{"formula": "BeCd3Se4", "sg": "P-43m", "xc": "DFT-LDA", "atomic volume [A^3/atom]": 23.9}